Q: What does r²SCAN+rVV10 give for K2CuAs (space group Cmcm)?
A: The energy of formation is -0.45 eV/atom.

Q: What does DFT (r2SCAN) give for CaNi5 (space group P6/mmm)?
A: The spin polarisation of the current is 14 %, the lowest plasma frequency of any direction is 4.23 eV, the highest plasma frequency of any direction is 4.76 eV, the resistivity times mean free path is 10.4 10⁻¹⁶ Ω m², the resistivity times mean free path, along the best axis is 8.5 10⁻¹⁶ Ω m² and the resistivity times mean free path, along the worst axis is 11.7 10⁻¹⁶ Ω m².